DFT results

r2SCAN gives Cu3MnNiPd4 (Fmm2, orthorhombic) (external pressure of 6 GPa) a net spin moment of 0.60 μ_B/atom.
r2SCAN gives FeCo2Pt4Ni (P2/m) a net spin moment of 1.21 μ_B/atom.
PBEsol gives Cu14GeMn (P4/mmm, tetragonal) a net spin moment of 0.25 μ_B/atom.
PBEsol predicts that CrN5Nb3Zr (Imm2, orthorhombic) has a net spin moment of 0.15 μ_B/atom.
r2SCAN+rVV10 gives Cl6CoNi (P-31m, trigonal) (uniaxially strained by +1% along [0001]) a net spin moment of 0.12 μ_B/atom.
PBEsol predicts that CuO3Pr (R-3c, rhombohedral) has a net spin moment of 0.30 μ_B/atom.
PBEsol+SOC predicts that ScPd2Co (P4/mmm) has a net spin moment of 0.40 μ_B/atom.
r2SCAN predicts that Cl2CrF4La (I4/mmm, tetragonal) (ferromagnetic (101) planes stacked antiferromagnetically) has a net spin moment of 0.00 μ_B/atom.
r2SCAN predicts that Ni2Pt7 (P-31m, trigonal) (ferromagnetic (0001) planes stacked antiferromagnetically) has a net spin moment of 0.00 μ_B/atom.
HSE06 predicts that Fe3O14SbSi2Sr3 (P321, trigonal) (magnetic configuration: parallel) has a net spin moment of 0.65 μ_B/atom.
r2SCAN predicts that AlCoPtZr (F-43m, cubic) (in the TiCoPtAl lattice) has a net spin moment of 0.50 μ_B/atom.
r2SCAN predicts that S4VZr (I-4, tetragonal) has a net spin moment of 0.17 μ_B/atom.
HSE06 predicts that HfN4VZr2 (Cm, monoclinic) (uniaxially strained by -0.75% along [100]) has a net spin moment of 0.00 μ_B/atom.
r2SCAN predicts that Mg4CoSTe4 (I-4) has a net spin moment of 0.30 μ_B/atom.
HSE06 gives TbAgS2 (R-3m) a net spin moment of 1.50 μ_B/atom.
r2SCAN gives Ba2Mn2O5 (P4/mmm, tetragonal) (remark: not the ground state) a net spin moment of 0.89 μ_B/atom.
r2SCAN+rVV10 gives In3MnSr (Pm-3m, cubic) (uniaxially strained by -1% along [001]) a net spin moment of 0.00 μ_B/atom.
vdW-DF2 predicts that Se7Te3Ti2V3 (P3m1, trigonal) (in the Hf3Ti2Se7Te3 lattice) has a net spin moment of 0.23 μ_B/atom.
N12-SX predicts that Ba2CoS6U (Fm-3m, cubic) has a net spin moment of 0.10 μ_B/atom.
r2SCAN+rVV10 predicts that Fe4Ni2PdPt (Cmmm, orthorhombic) (external pressure of 2.5 GPa) has a net spin moment of 1.76 μ_B/atom.
r2SCAN predicts that AgCr4MnSe8 (F-43m) (-0.8% biaxial strain in the (001) plane) has a net spin moment of 1.14 μ_B/atom.
HSE06 predicts that NdPd2Sn2 (I4/mmm, tetragonal) (uniaxial ε_[100] = -3%, ε⊥ = 0) has a net spin moment of 0.62 μ_B/atom.
r2SCAN predicts that Co2Fe2Sn (R-3m, rhombohedral) has a net spin moment of 1.81 μ_B/atom.
PBEsol gives CoNi4 (R-3m) (+2.4% uniaxial strain along [0001]) a net spin moment of 0.83 μ_B/atom.